Within DFT-r2SCAN, Al3S4 (C2/m) is found to have a shortest Al nearest-neighbor distance of 2.334 Å.